Computed values

| Formula | Space group | Theory | Distance to the convex hull [meV atom⁻¹] | Cohesive energy [eV per atom] | Mass density [g cm⁻³] |
|---|---|---|---|---|---|
| BaLaCuS3 | No. 62 | r²SCAN | 26 | 5.09 | 4.91 |